* Rb4AuI3 (space group No. 65): HSE06 calculated band gap 3.9 eV